First-principles data

## Ta4Rh5In (P4/mmm, No. 123), (110) facet, 6.1 Å film
HSE12s results
D(E) averaged from about 0.2 eV below to about 0.2 eV above E_F: 0.590 states/eV per atom

## LiC12 (P6/mmm), sheet, 3 layers
r2SCAN+D3(BJ) results
D(E) averaged from about 0.2 eV below to about 0.2 eV above E_F: 0.132 states/eV per atom